DFT results

Ca3Ag2Ga (P4/mmm, #123) / DFT-LDA / density of electronic states g(E) within roughly 0.2 eV on either side of the Fermi level 0.590 states/eV per atom
MoAgNi2 (Pmm2, #25) / MACE-MPA-0 (machine-learned potential) / mean atomic volume 13.7 Å³ per atom
Rb2PI5 (I4mm, #107) / r2SCAN meta-GGA / mean atomic volume 45.6 Å³ per atom
TaIr (Cmmm, #65) / MACE-MPA-0 (machine-learned potential) (remark: without LO-TO splitting) / highest-frequency Γ mode without LO–TO splitting 166 cm^-1
Na2Cu2SSe (Amm2) / r2SCAN+D3(BJ)-ATM / average electron effective mass 0.31 m_0
RhPdAs (P4/nmm, #129) / DFT (PBEsol) / formation energy from the elements -0.46 eV atom⁻¹
Ti3Cu (Pm-3n, #223) / r2SCAN meta-GGA / bulk resistivity at room temperature 53.3 uOhm cm
Al3NPSb (P3m1, #156) / DFT (PBEsol) (remark: without LO-TO splitting) / highest-frequency Γ mode without LO–TO splitting 637 cm^-1
MgCd2Hg2Te5 (R3m), +2% biaxial strain in the (0001) plane / r2SCAN meta-GGA / mean atomic volume 35.9 Å³ per atom
RbBeSb (P-6m2, #187) / SCAN / computed band gap 0.96 eV
Sr2Bi2O2Te3 (C2/m, #12) / HSE06 hybrid DFT / compression modulus 30 GPa
RuCu2Al (F-43m, #216) / SevenNet-0 (machine-learned potential) (remark: without LO-TO splitting) / highest-frequency Γ mode without LO–TO splitting 277 cm^-1
IBrCl2 (P-1, #2), at 4 GPa / r2SCAN+D3(BJ) / mean atomic volume 26.4 Å³ per atom
Ir4Pt (I4/m, #87) / HSE06 hybrid DFT / density of electronic states g(E) within roughly 0.4 eV on either side of the Fermi level 0.796 states/eV per atom
NaBe4P3 (R-3m, #166) / PET-OMat-S (machine-learned potential) (remark: without LO-TO splitting) / highest-frequency Γ mode without LO–TO splitting 672 cm^-1
CsKGaCl5 (Imm2, #44) / r2SCAN meta-GGA / maximum zone-centre vibrational frequency of the computational cell 353.0 cm^-1
LuGa4N5 (I4/m) / DFT (PBEsol) / average electron effective mass 0.26 m_0
MgScNO (P4/mmm, #123), +2.4% uniaxial strain along [001] / HSE06 hybrid DFT / computed direct band gap 1.964 eV
BaAgAuGa2 (Imm2, #44) / DFT-LDA / formation energy from the elements -0.47 eV atom⁻¹
Rb2Li2CaZnSe4 (C222), +3.38% shear strain between [010] and [001] / DFT (PBEsol) (remark: without LO-TO splitting) / highest-frequency Γ mode without LO–TO splitting 400 cm^-1
BaOBr (C2/m, #12) / rVV10 (remark: doubtful: two programs disagree under rVV10) / average electron effective mass 1.30 m_0
Ga4AlSb5 (Imm2), +6.75% shear strain between [001] and [010] / r2SCAN meta-GGA / lowest optical phonon frequency at Γ (imaginary shown as negative) 49.71 cm^-1
Cd6ZnTe7 (R3m) / PET-OMat-S (machine-learned potential) / stiffness matrix element C44 12.07 GPa / Voigt-Reuss-Hill Poisson ratio ν_VRH 0.328 / aggregate compressional wave velocity VP 3.129 km s⁻¹ / shear sound speed (polycrystalline) 1.582 km s⁻¹ / elastic Debye temperature θD 160.8 K
Ti3Ir2PdAl3 (P-62m, #189) / SevenNet-l3i5 (machine-learned potential) / formation energy from the elements -0.85 eV atom⁻¹
MnGaO3 (P6_3/mmc, #194), on the lattice of NiGaO3 / optB86b-vdW / density of electronic states g(E) within roughly 0.2 eV on either side of the Fermi level 0.272 states/eV per atom / DOS spin polarization near EF 100 % / maximum site-projected spin moment 3.721 μ_B
Cs2SbO3F (I4mm, #107) / PBEsol+D3 / compression modulus 58 GPa
Al2Se5 (I4/m, #87) / HSE06 hybrid DFT / average electron effective mass 0.56 m_0
LiH3SO (C2/m) / DFT-LDA / computed band gap 3.92 eV
RaBaSe2 (R-3m), on the lattice of RaSrSe2 / DFT (PBEsol) / lowest optical phonon frequency at Γ (imaginary shown as negative) 74.05 cm^-1
TaMoW2 (Fm-3m, #225) / HISS / compression modulus 299 GPa
HfTiZrNi4Sb4 (I-4, #82) / N12 / mean atomic volume 18.8 Å³ per atom
beta-Y2Si2O7 (C2/m, #12), -2% biaxial strain in the (001) plane / HSE06+BSE / n(589 nm) with excitonic effects 1.846; vs measured: unstrained Y2Si2O7 (phase not stated): refractive index = 1.738 (at 589 nm, middle principal value)